When the substitution of H2O in [Fe(H2O)6]²⁺ by I⁻ to give [FeI(H2O)5]⁺ in water is calculated with ωB97M-V/SMD//B3LYP-D4 with no outer waters (remark: this method missed its lab check; the method's mean absolute error on like measurements is 9.3 log units), the log10 of the binding constant at 25 °C is 2.8 and the standard Gibbs energy of reaction at 25 °C is -16.0 kJ/mol.

When the formation of [Ru(C2H4NO2)2(H2O)2] and 2 H2O from [Ru(C2H4NO2)(H2O)4]⁺ and C2H4NO2⁻ in aqueous solution (ligand, in any protonation state: glycinate) is calculated with PBE0-D3(BJ)/SMD//B3LYP-D4 with 12 explicit outer waters (remark: the same calculation in ωB97M-V/SMD missed its lab check; the method's mean absolute error on like measurements is 3.3 log units), the log10 of the binding constant at 25 °C is 12.6.

When the aqueous equilibrium [Sn(C2H4NO2)(H2O)2]⁺ + C2H4NO2⁻ ⇌ [Sn(C2H4NO2)2] + 2 H2O (ligand, in any protonation state: glycinate) is calculated with ωB97M-V/SMD//B3LYP-D4 with 12 explicit outer waters plus a DLPNO-CCSD(T) correction found without them (remark: the same calculation in ωB97M-V/SMD missed its lab check; the method's mean absolute error on like measurements is 2.3 log units), the log10 of the binding constant at 25 °C is 6.2.

When [Bi(NH3)2(H2O)6]^3+ + NH3 <=> [Bi(NH3)3(H2O)5]^3+ + H2O (aqueous) is calculated with PBE0-D3(BJ)/SMD//B3LYP-D4 with 12 explicit outer waters (remark: the same calculation in ωB97M-V/SMD missed its lab check; the method's mean absolute error on like measurements is 3.3 log units), the log10 of the binding constant at 25 °C is 1.4.

When the reaction of aqueous Ag(NO3)(H2O)3 with NO3⁻ to form Ag(NO3)2(H2O)2⁻ and H2O (ligand, in any protonation state: nitrate) is calculated with ωB97M-V/SMD//B3LYP-D4 with 12 explicit outer waters (remark: this method missed its lab check; the method's mean absolute error on like measurements is 2.5 log units), the log10 of the binding constant at 25 °C is -1.6 and the standard Gibbs energy of reaction at 25 °C is 9.0 kJ/mol.

We ran ωB97M-V/SMD//B3LYP-D4 with no outer waters on the formation of [Ce(C2H3O2)2(H2O)6]²⁺ and 2 H2O from [Ce(C2H4O2)(OH)(H2O)7]³⁺ and C2H3O2⁻ in aqueous solution (ligand, in any protonation state: acetate) (remark: this method missed its lab check; the method's mean absolute error on like measurements is 9.3 log units) and found that its log10 of the binding constant at 25 °C is 14.4 and its standard Gibbs energy of reaction at 25 °C is -82.0 kJ/mol.

We ran r2SCAN-D4/SMD//B3LYP-D4 with no outer waters on the aqueous equilibrium [Mn(H2O)6]³⁺ + C2H4O7P2⁴⁻ ⇌ [Mn(C2H5O7P2)(OH)(H2O)3]⁻ + 2 H2O (ligand, in any protonation state: 1-hydroxyethane-1,1-diphosphonate) (remark: the same calculation in ωB97M-V/SMD missed its lab check; the method's mean absolute error on like measurements is 10.1 log units) and found that its log10 of the binding constant at 25 °C is 62.3.

We ran PBE0-D3(BJ)/SMD//B3LYP-D4 with no outer waters on the aqueous equilibrium [Co(H2O)6]³⁺ + Br⁻ ⇌ [CoBr(H2O)5]²⁺ + H2O (remark: the same calculation in ωB97M-V/SMD missed its lab check; the method's mean absolute error on like measurements is 10.0 log units; a species may have a lower form) and found that its log10 of the binding constant at 25 °C is 12.8.

We ran ωB97M-V/SMD//B3LYP-D4 with 12 explicit outer waters on the aqueous equilibrium [SnCl2(H2O)] + Cl⁻ ⇌ [SnCl3]⁻ + H2O (remark: this method missed its lab check; the method's mean absolute error on like measurements is 2.5 log units) and found that its log10 of the binding constant at 25 °C is -0.5 and its standard Gibbs energy of reaction at 25 °C is 3.1 kJ/mol.

When the reaction [Pt(H2O)4]²⁺ + C10H12N2O8⁴⁻ = [Pt(C10H12N2O8)]²⁻ + 4 H2O in water (ligand, in any protonation state: ethylenediaminetetraacetate) is calculated with PBE0-D3(BJ)/SMD//B3LYP-D4 with 12 explicit outer waters (remark: the same calculation in ωB97M-V/SMD missed its lab check; the method's mean absolute error on like measurements is 3.3 log units), the log10 of the binding constant at 25 °C is 37.9.

We ran r2SCAN-D4/SMD//B3LYP-D4 with no outer waters on the substitution of H2O in [FeI(H2O)5]²⁺ by I⁻ to give [FeI2(H2O)4]⁺ in water (remark: the same calculation in ωB97M-V/SMD missed its lab check; the method's mean absolute error on like measurements is 10.1 log units) and found that its log10 of the binding constant at 25 °C is 7.0.

When the aqueous equilibrium [La(C6H4O2)(H2O)6]⁺ + C6H4O2²⁻ ⇌ [La(C6H4O2)2(H2O)5]⁻ + H2O (ligand, in any protonation state: catecholate) is calculated with ωB97M-V/SMD//B3LYP-D4 with 12 explicit outer waters (remark: this method missed its lab check; the method's mean absolute error on like measurements is 2.5 log units), the log10 of the binding constant at 25 °C is 7.4 and the standard Gibbs energy of reaction at 25 °C is -42.5 kJ/mol.

When the reaction [VO(H2O)5]²⁺ + C2H4O7P2⁴⁻ = [VO(C2H5O7P2)(OH)(H2O)2]²⁻ + 2 H2O in water (ligand, in any protonation state: 1-hydroxyethane-1,1-diphosphonate) is calculated with ωB97M-V/C-PCM//B3LYP-D4 with no outer waters (remark: the same calculation in ωB97M-V/SMD missed its lab check), the log10 of the binding constant at 25 °C is 64.3.

When the reaction [Co(H2O)6]³⁺ + C3H3N2⁻ ⇌ [Co(C3H4N2)(OH)(H2O)4]²⁺ + H2O in aqueous solution (ligand, in any protonation state: imidazole) is calculated with ωB97M-V/C-PCM//B3LYP-D4 with no outer waters (remark: the same calculation in ωB97M-V/SMD missed its lab check), the log10 of the binding constant at 25 °C is 44.5.

We ran r2SCAN-D4/SMD//B3LYP-D4 with 12 explicit outer waters on the reaction [Mn(H2O)6]³⁺ + NO3⁻ ⇌ [Mn(NO3)(H2O)5]²⁺ + H2O in aqueous solution (ligand, in any protonation state: nitrate) (remark: the same calculation in ωB97M-V/SMD missed its lab check; the method's mean absolute error on like measurements is 2.9 log units) and found that its log10 of the binding constant at 25 °C is 0.1.

We ran ωB97M-V/C-PCM//B3LYP-D4 with no outer waters on the complexation equilibrium [Cd(C2O4)(H2O)4](aq) + C2O4²⁻(aq) ⇌ [Cd(C2O4)2(H2O)2]²⁻(aq) + 2 H2O (ligand, in any protonation state: oxalate) (remark: the same calculation in ωB97M-V/SMD missed its lab check) and found that its log10 of the binding constant at 25 °C is 13.9.

We ran ωB97M-V/C-PCM//B3LYP-D4 with no outer waters on the reaction [Al(C3H2O4)2(H2O)2]⁻(aq) + C3H2O4²⁻(aq) ⇌ [Al(C3H2O4)3]³⁻(aq) + 2 H2O (ligand, in any protonation state: malonate) (remark: the same calculation in ωB97M-V/SMD missed its lab check) and found that its log10 of the binding constant at 25 °C is 16.7.

When the aqueous equilibrium [Ni(C2H3O2)2(H2O)3] + C2H3O2⁻ ⇌ [Ni(C2H3O2)3(H2O)3]⁻ (ligand, in any protonation state: acetate) is calculated with r2SCAN-D4/SMD//B3LYP-D4 with no outer waters (remark: the same calculation in ωB97M-V/SMD missed its lab check; the method's mean absolute error on like measurements is 10.1 log units), the log10 of the binding constant at 25 °C is 5.1.

When the aqueous equilibrium [Cd(C2H4NO2)(H2O)4]⁺ + C2H4NO2⁻ ⇌ [Cd(C2H4NO2)2(H2O)2] + 2 H2O (ligand, in any protonation state: glycinate) is calculated with PBE0-D3(BJ)/SMD//B3LYP-D4 with no outer waters (remark: the same calculation in ωB97M-V/SMD missed its lab check; the method's mean absolute error on like measurements is 10.0 log units), the log10 of the binding constant at 25 °C is 10.5.

When the reaction of aqueous Ag(C3H4N2)(OH) with C3H3N2⁻ to form Ag(C3H3N2)2⁻ and H2O (ligand, in any protonation state: imidazole) is calculated with PBE0-D3(BJ)/SMD//B3LYP-D4 with 12 explicit outer waters (remark: the same calculation in ωB97M-V/SMD missed its lab check; the method's mean absolute error on like measurements is 3.3 log units), the log10 of the binding constant at 25 °C is 5.2.

We ran DLPNO-CCSD(T)/CBS//B3LYP-D4 plus ωB97M-V/SMD solvation with no outer waters on the formation of [Pb(C2H4NO2)2] and 3 H2O from [Pb(C2H4NO2)(H2O)3]⁺ and C2H4NO2⁻ in aqueous solution (ligand, in any protonation state: glycinate) (remark: the same calculation in ωB97M-V/SMD missed its lab check; the method's mean absolute error on like measurements is 9.5 log units) and found that its log10 of the binding constant at 25 °C is 11.2.

We ran r2SCAN-D4/SMD//B3LYP-D4 with 12 explicit outer waters on the aqueous equilibrium [Sn(SO4)(H2O)3] + SO4²⁻ ⇌ [Sn(SO4)2(H2O)2]²⁻ + H2O (ligand, in any protonation state: sulfate) (remark: the same calculation in ωB97M-V/SMD missed its lab check; the method's mean absolute error on like measurements is 2.9 log units) and found that its log10 of the binding constant at 25 °C is -0.4.

We ran ωB97M-V/SMD//B3LYP-D4 with 12 explicit outer waters on [Mo(H2O)6]³⁺ + C2H4O7P2⁴⁻ ⇌ [Mo(C2H4O7P2)(H2O)4]⁻ + 2 H2O (aq) (ligand, in any protonation state: 1-hydroxyethane-1,1-diphosphonate) (remark: this method missed its lab check; the method's mean absolute error on like measurements is 2.5 log units) and found that its log10 of the binding constant at 25 °C is 21.5 and its standard Gibbs energy of reaction at 25 °C is -122.9 kJ/mol.

When the formation of [Fe(C2H4NO2)2(H2O)2] and 2 H2O from [Fe(C2H4NO2)(H2O)4]⁺ and C2H4NO2⁻ in aqueous solution (ligand, in any protonation state: glycinate) is calculated with r2SCAN-D4/SMD//B3LYP-D4 with 12 explicit outer waters (remark: the same calculation in ωB97M-V/SMD missed its lab check; the method's mean absolute error on like measurements is 2.9 log units; a structure keeps a stray imaginary mode), the log10 of the binding constant at 25 °C is 7.1.